DFT results

Q: What does HSE06 give for N on O's site next to Sr on La's site in hexagonal La2O3 (P-3m1) (charge +3, spin 1/2, on the O site with 4 La at a mean 2.39 Å, about C1 symmetry, nucleus: La with 6 O at 2.36 to 2.60 Å and 1 N at 2.68 Å, 2.68 Å from the atom with the most spin, mean of 2 alike) (remark: the isotropic part lacks core polarization)?
A: The eigenvalue of the ¹³⁹La hyperfine interaction tensor with the smallest absolute value is -8.87 MHz, the lanthanum-139 principal hyperfine constant A2 (second largest in magnitude) is -12.2 MHz and the ¹³⁹La A-tensor principal component (largest in magnitude) is -12.9 MHz.

Task: estimate the HSE06 result for F substituting for O neighboring La substituting for Al (FO–LaAl) in α-Al2O3 (charge 0, spin 1/2, about C1 symmetry, nucleus: La with 9 O at 2.15 to 3.05 Å and 1 F at 2.22 Å, part of the defect, 3.09 Å from the atom with the most spin) (remark: this charge is never the stable one; the isotropic part lacks core polarization).
Answer: eigenvalue of the ¹³⁹La hyperfine interaction tensor with the smallest absolute value 319 MHz, lanthanum-139 principal hyperfine constant A2 (second largest in magnitude) 329 MHz and ¹³⁹La A-tensor principal component (largest in magnitude) 438 MHz